Simulation summary

| crystal | symmetry | case | method | calculated band gap [eV] |
|---|---|---|---|---|
| TaSiGe₂ | P-4m2 | - | LDA | 0.0 |
| ordered Mg₂In₂.₅Ga₀.₅ | - | thin film exposing the (001) face, around 14 Å in thickness, indices relative to the ordered structure's axes | HISS | 0.0 |
| Cu₄In₃Sn₃Bi₂ | Cm | - | HSE06 | 0.0 |
| CaAu₂AgZn₂ | P-3m1 | - | SG4 | 0.0 |
| K₂HfF₆ | P-62m | - | HSE06 | 9.3 |
| ordered Sc₀.₄In₀.₂Al₀.₄N (010) surface | Imm2 | 8.8 Å thin film | HSE12 | 3.1 |
| LaNi₂SbC | Cmcm | - | PBEsol+DMFT | 0.0 |
| BaCa₂Pb | Cmcm | - | r²SCAN+rVV10 | 0.0 |